DFT results

Formula & Space group & Case & Functional & Remark & Work function [eV] \\
\hline
Al$_{5}$Ni$_{3}$PtRu(110) & No. 99 & 6.3 Å film & HSE06 & - & 4.84 \\
YHfP2 & R-3m & (11-20) surface, 5.7 Å film & r²SCAN & - & 3.76 \\
Rh$_{2}$YZn$_{4}$(100) & No. 136 & 14.7 Å film & HSE06 & - & 4.01 \\
RuRh2Pt & P4mm & (110) surface, 3.8 Å film & PBEsol & - & 5.44 \\
Au$_{2}$CuTa(110) & No. 99 & 4.1 Å film & r²SCAN & - & 4.46 \\
CaYPt2 & Amm2 & (010) surface, 9.6 Å film & optB88-vdW & - & 3.01 \\
GaNTi$_{2}$ & - & (11-20) slab, about 9 Å thick (on the ordered crystal's own axes), with Hf for the outermost Ti & PBEsol & - & 3.38 \\
Ni$_{4}$Pd$_{3}$Pt(100) & No. 139 & 3.8 Å film & r²SCAN & - & 4.89 \\
CGa$_{6}$Hf$_{10}$(10-11) & No. 162 & 8.7 Å film & r2SCAN+SOC & - & 3.60 \\
CoFe$_{4}$Mn(11-20) & No. 156 & 6.1 Å film & PBEsol & doubtful & 4.22 \\
Fe$_{4}$RhZr$_{5}$(101) & No. 123 & 9.3 Å film & r²SCAN & - & 3.86 \\
AsCu$_{2}$GaSe$_{4}$(100) & No. 121 & 8.5 Å film & PBEsol & - & 4.62 \\
Ag$_{4}$AuIn(11-20) & No. 156 & 4.4 Å film & PBEsol & doubtful & 4.62 \\
CuSn2 & Fm-3m & (311) surface, 9.6 Å film & LDA & - & 4.39 \\
CuIrS2 & - & (11-20) film, about 14 Å thick (on the ordered crystal's own axes), with Ru for the outermost Ir & HSE12 & doubtful: this k-mesh is coarse for a metal & 4.96 \\
Mo$_{3}$Si$_{4}$Zr$_{2}$(010) & No. 14 & 6.7 Å film & AM05 & - & 3.34 \\
AlCaGaZn$_{2}$(100) & No. 119 & 10.1 Å film & PBEsol & - & 3.97 \\
IrMgTaZn(110) & No. 216 & 8.9 Å film & PBEsol & - & 4.36 \\
PtSi$_{2}$Zr(001) & No. 63 & 3.9 Å film & HISS & - & 4.50 \\
HfTa4Ir5 & P4/mmm & (110) surface, 4.1 Å film & HSE06 & - & 4.32 \\
NbSi(001) & No. 198 & 5.0 Å film & PBEsol & - & 4.01 \\
In$_{3}$Pd$_{2}$ & - & (100) slab, about 11 Å thick, with Tl for the outermost In & PBEsol & - & 4.34 \\
Ru$_{3}$Si$_{2}$Ta(101) & No. 123 & 11.1 Å film & r2SCAN+SOC & - & 4.27 \\
Cr$_{6}$Ge$_{6}$Zr(10-11) & No. 191 & 7.6 Å film & PBEsol & doubtful & 4.63 \\